{"compound": "amorphous SiO2 (4.1 F nm⁻²)", "system": "etch step (*O)2SiF2 + Cl(g) → (*O)SiClF2 + *O• (Cl• breaking the Si-O back bond, from the Si side; once the site has reacted with 1 HF), initial bond lengths at one Si site: Si–F 1.56 and 1.57 Å, Si–O 1.60 and 1.60 Å, cell area 1.45 nm²", "method": "r2SCAN+rVV10", "remark": "one patch of a glass that a learned potential made; one site of one small amorphous model; the surface is metastable, as it has a lower form; without the halogen atom's spin-orbit coupling", "ZPE correction to the transition-state energy (vs. separated reactants) [eV]": -0.01, "zero-point correction to the adsorption energy before reaction [eV]": 0.02, "zero-point vibrational energy correction to the reaction energy, separated reactants to product [eV]": -0.01}
{"compound": "carbon-doped oxide (SiCOH) with two CH3 for every three Si (amorphous Si27C18O45H54 model)", "system": "reaction Si-O + HF → Si-F + H-O of one molecule with one Si-O bond, for one 1.63 Å Si–O bond selected for low transition-state energy, attacked Si coordinated by 3 O and 1 C, leaving O by 2 Si, Si–O–Si angle 134°", "method": "r2SCAN+rVV10", "remark": "the glass is a bond-switching model; the highest of 2 saddles", "zero-point energy correction to the transition-state energy relative to the free gas and the empty glass [eV]": 0.01}
{"compound": "AlN in the amorphous state", "system": "reaction Al-N + NH3 → Al-NH2 + H-N of one molecule with one Al-N bond, at one representative 1.84 Å Al–N bond, attacked Al coordinated by 4 N, leaving N by 4 Al at 85°, 126° and 129° to that bond", "method": "r2SCAN+rVV10", "remark": "a learned potential made the glass; other bonds change too; the attacked bond doesn't fully break; includes a lasting rearrangement of the glass", "zero-point energy correction to the transition-state energy relative to the free gas and the empty glass [eV]": 0.01, "zero-point vibrational energy correction to the reaction energy (isolated molecule and bare glass as reactants) [eV]": 0.12}
{"compound": "otherwise Cl-passivated Ge(001)-2×1 surface", "system": "reaction SiH4(g) → SiH3* + H* (dissociative adsorption) at the two atoms of one dimer (bare Ge and bare Ge), 2.56 nm² supercell", "method": "r2SCAN+rVV10", "ZPE correction to the transition state energy, referenced to the separated reactants [eV]": -0.01, "zero-point vibrational energy (ZPVE) correction to the reaction energy of the product relative to the separated reactants [eV]": 0.05}
{"compound": "wz-CoO(0001) with 5.7 bridging OH nm⁻², as a model of the native oxide on cobalt", "system": "reaction C5H7O2* + H2 → Hacac + H* at a full inhibitor layer of acetylacetone (enol) (bound by Hacac + OH* → C5H7O2* + H2O; 2.8 per nm²), surface cell area 1.40 nm²", "method": "r2SCAN+rVV10", "ZPE correction to the transition-state energy, relative to the separated reactants [eV]": 0.07}
{"compound": "amorphous Al2O3", "system": "reaction Al-O + H2 → Al-H + H-O of one molecule with one Al-O bond, at one 1.78 Å bond picked as typical, with the attacked Al bonded to 5 O, and the leaving O to 3 Al at angles of 129° and 136° to the bond", "method": "r2SCAN+rVV10", "remark": "a learned potential made the glass; other bonds change too; rough, as the saddle's unstable mode wasn't resolved; the attacked bond doesn't fully break; a higher saddle may lie on the way", "zero-point energy correction to the transition-state energy relative to the free gas and the empty glass [eV]": 0.24}
{"compound": "non-crystalline silicon oxycarbide containing 9 atom % C but no H (simulation cell Si42C10O64)", "system": "reaction Si-O + NH3 → Si-NH2 + H-O of one molecule with one Si-O bond, for one 1.67 Å Si–O bond chosen for its low-energy transition state, attacked Si coordinated by 4 O, leaving O by 2 Si, Si–O–Si angle 158°", "method": "r2SCAN+rVV10", "remark": "the glass is a bond-switching model", "zero-point energy correction to the transition-state energy relative to the free gas and the empty glass [eV]": 0.11, "zero-point vibrational energy correction to the reaction energy (isolated molecule and bare glass as reactants) [eV]": 0.08}
{"compound": "Si(100) 2×1 with both atoms of every dimer bearing one Cl", "system": "etch step Cl(g) → Cl (on the site's own Si), with the surface's Ge-Si (the named bond) parted (the first reaction of Cl• near the Si-Ge back bond of (*Ge)(*Si)SiCl2; once the site has reacted with 1 Cl2; Ge in place of one of the site's Si neighbours), 1.18 nm² supercell", "method": "r2SCAN+rVV10", "remark": "includes the strain of a crowded layer; the saddle may be that of another motion; without the halogen atom's spin-orbit coupling", "ZPE correction to the transition-state energy (vs. separated reactants) [eV]": 0.01}
{"compound": "hydrogenated amorphous SiCN with 39 atomic percent hydrogen (simulated as Si36N22C28H54)", "system": "reaction Si-N + H2S → Si-SH + H-N of one molecule with one Si-N bond, site: one bond selected for low TS energy, length: 1.71 Å, attacked Si neighbours: 4 N, leaving N neighbours: 1 H + 2 Si, angles to the bond at N: 112°, 127°", "method": "r2SCAN+rVV10", "remark": "the glass is a bond-switching model; rough, as the saddle's unstable mode wasn't resolved; the attacked bond doesn't fully break; a higher saddle may lie on the way; the product is barely a minimum", "zero-point energy correction to the transition-state energy relative to the free gas and the empty glass [eV]": 0.15}
{"compound": "amorphous TiSi2O6", "system": "reaction Ti-O + H2O → Ti-OH + H-O of one molecule with one Ti-O bond, at one 1.79 Å bond picked as typical, with the attacked Ti bonded to 4 O, and the leaving O to 1 Si and 1 Ti at an angle of 165° to the bond", "method": "r2SCAN+rVV10", "remark": "a learned potential made the glass; other bonds change too; the attacked bond doesn't fully break; counted from a lower form of the glass", "zero-point energy correction to the transition-state energy relative to the free gas and the empty glass [eV]": 0.07, "zero-point vibrational energy correction to the reaction energy (isolated molecule and bare glass as reactants) [eV]": 0.09}
{"compound": "amorphous SiO_x network with stoichiometry x = 1.5 (represented by Si44O66)", "system": "reaction Si-Si + HF → Si-F + H-Si of one molecule with one Si-Si bond, at one 2.42 Å bond selected for low transition-state energy, attacked Si coordinated by 2 O and 2 Si, leaving Si by 2 O and 2 Si, its other bonds at 101°, 105° and 125° to the breaking bond", "method": "r2SCAN+rVV10", "remark": "the glass is a bond-switching model; other bonds change too", "zero-point energy correction to the transition-state energy relative to the free gas and the empty glass [eV]": -0.06}
{"compound": "borophosphosilicate glass (Si28B6P4O75, B:P:Si = 3:2:14)", "system": "reaction B-O + HF → B-F + H-O of one molecule with one B-O bond, one typical scissile bond of 1.36 Å, first coordination shell of the attacked B: 3 O, of the leaving O: 1 B and 1 Si subtending 127°", "method": "r2SCAN+rVV10", "remark": "the glass is a bond-switching model; the attacked bond doesn't fully break", "zero-point energy correction to the transition-state energy relative to the free gas and the empty glass [eV]": -0.02, "zero-point vibrational energy correction to the reaction energy (isolated molecule and bare glass as reactants) [eV]": 0.10}
{"compound": "hydrogenated amorphous SiCN with 21 atomic percent hydrogen (simulated as Si46N32C26H28)", "system": "reaction Si-N + HF → Si-F + H-N of one molecule with one Si-N bond, one 1.81 Å Si-N bond singled out for a low TS, attacked Si center bearing 2 N and 2 C, outgoing N attached to 3 Si with its other bonds 95° and 130° from the one that breaks", "method": "r2SCAN+rVV10", "remark": "the glass is a bond-switching model; this glass's gap and easiest reactions may be those of defects; the highest of 2 saddles", "zero-point energy correction to the transition-state energy relative to the free gas and the empty glass [eV]": 0.08}
{"compound": "pristine Pt(111) surface", "system": "reaction RuO4 → RuO3* + O* (dissociative adsorption), 1.07 nm² supercell", "method": "r2SCAN+rVV10", "remark": "its electronic state is in doubt", "ZPE correction to the transition state energy, referenced to the separated reactants [eV]": -0.03, "zero-point vibrational energy (ZPVE) correction to the reaction energy of the product relative to the separated reactants [eV]": 0.00}
{"compound": "2×1-reconstructed clean Si(001)", "system": "reaction BH3(g) → BH2* + H* (dissociative adsorption; BH2 goes to the Sb atom and H to the Si atom) at the two atoms of one dimer (bare Si and bare Sb), 2.36 nm² supercell", "method": "r2SCAN+rVV10", "ZPE correction to the transition state energy, referenced to the separated reactants [eV]": 0.02}
{"compound": "TiO2 in the amorphous state", "system": "reaction Ti-O + NH3 → Ti-NH2 + H-O of one molecule with one Ti-O bond, representative scissile bond of 1.82 Å, attacked Ti center 5-fold coordinated by O, departing O 2-fold by Ti with a bond angle of 146°", "method": "r2SCAN+rVV10", "remark": "a learned potential made the glass; other bonds change too; the attacked bond doesn't fully break", "zero-point energy correction to the transition-state energy relative to the free gas and the empty glass [eV]": 0.04, "zero-point vibrational energy correction to the reaction energy (isolated molecule and bare glass as reactants) [eV]": 0.14}
{"compound": "phosphosilicate glass (PSG) with P:Si = 1:8 (Si32P4O74 model)", "system": "reaction P-O + HF → P-F + H-O of one molecule with one P-O bond, for one 1.58 Å P–O bond chosen for its low-energy transition state, attacked P coordinated by 4 O, leaving O by 2 P, P–O–P angle 132°", "method": "r2SCAN+rVV10", "remark": "the glass is a bond-switching model; other bonds change too; the highest of 3 saddles; the H passes by way of another atom; rough, as the saddle's unstable mode wasn't resolved; a higher saddle may lie on the way", "zero-point energy correction to the transition-state energy relative to the free gas and the empty glass [eV]": 0.04}
{"compound": "organosilicate glass (SiCOH) with CH2 as a quarter of its bridges (modelled as Si32C16O48H32)", "system": "reaction Si-O + HBr → Si-Br + H-O of one molecule with one Si-O bond, at one 1.64 Å bond picked for a low transition state, with the attacked Si bonded to 3 O and 1 C, and the leaving O to 2 Si at an angle of 135° to the bond", "method": "r2SCAN+rVV10", "remark": "the glass is a bond-switching model; rough, as the saddle's unstable mode wasn't resolved", "zero-point energy correction to the transition-state energy relative to the free gas and the empty glass [eV]": 0.12}
{"compound": "hydrogenated amorphous silicon carbide (a-SiC:H, 42 at.% H, Si40C44H60 cell)", "system": "reaction Si-H + H2 → Si-H + H2 of one molecule with one Si-H bond, one site selected for low TS energy, d(Si–H) = 1.47 Å, attacked Si with 1 H and 3 C neighbors, leaving H with 1 Si", "method": "r2SCAN+rVV10", "remark": "the glass is a bond-switching model; other bonds change too", "zero-point energy correction to the transition-state energy relative to the free gas and the empty glass [eV]": 0.11}
{"compound": "Si3N4 in the amorphous state", "system": "reaction Si-N + NH3 → Si-NH2 + H-N of one molecule with one Si-N bond, at one 1.65 Å bond selected for low transition-state and product energies, attacked Si coordinated by 4 N, leaving N by 3 Si, Si–N–Si angles of 118° and 132° to the breaking bond", "method": "r2SCAN+rVV10", "remark": "a learned potential made the glass; the attacked bond doesn't fully break", "zero-point energy correction to the transition-state energy relative to the free gas and the empty glass [eV]": 0.00, "zero-point vibrational energy correction to the reaction energy (isolated molecule and bare glass as reactants) [eV]": 0.16}
{"compound": "GaN(0001) 2×2 (N adatoms, H-covered)", "system": "reaction CH3(g) + H* → CH4(g) (abstraction by a radical) at a surface N adatom, 1.05 nm² supercell", "method": "r2SCAN+rVV10", "ZPE correction to the transition state energy, referenced to the separated reactants [eV]": -0.03, "ZPE(separated products) − ZPE(separated reactants) [eV]": 0.09}
{"compound": "carbon-doped oxide (SiCOH) with one CH3 per Si (amorphous Si22C22O33H66 model)", "system": "reaction Si-O + HBr → Si-Br + H-O of one molecule with one Si-O bond, for one representative 1.63 Å Si–O bond, attacked Si coordinated by 3 O and 1 C, leaving O by 2 Si, Si–O–Si angle 148°", "method": "r2SCAN+rVV10", "remark": "the glass is a bond-switching model; rough, as the saddle's unstable mode wasn't resolved", "zero-point energy correction to the transition-state energy relative to the free gas and the empty glass [eV]": 0.12}
{"compound": "H-covered 4H-SiC(000-1) with bilayer steps, apart from the reacting sites", "system": "reaction NH3(g) → NH2* + H* (dissociative adsorption) at two neighbouring atoms of a step's edge (bare Si and bare Si), 2.62 nm² supercell", "method": "r2SCAN+rVV10", "remark": "a structure isn't fully relaxed; its electronic state is in doubt", "ZPE correction to the transition state energy, referenced to the separated reactants [eV]": 0.01, "zero-point energy correction to the adsorption energy before reaction [eV]": 0.10, "zero-point vibrational energy (ZPVE) correction to the reaction energy of the product relative to the separated reactants [eV]": 0.04}
{"compound": "a-SiBCN containing 8 at.% H (Si28B24N54C8H10 cell)", "system": "reaction Si-C + NH3 → Si-NH2 + H-C of one molecule with one Si-C bond, for one representative 1.88 Å Si–C bond, attacked Si coordinated by 3 N and 1 C, leaving C by 1 B and 3 Si, at 77°, 99° and 115° to the breaking bond", "method": "r2SCAN+rVV10", "remark": "the glass is a bond-switching model; other bonds change too; this glass's gap and easiest reactions may be those of defects; the highest of 2 saddles; the H passes by way of another atom; a higher saddle may lie on the way; the search may have missed a lower form; counted from a lower form of the glass", "zero-point energy correction to the transition-state energy relative to the free gas and the empty glass [eV]": 0.01}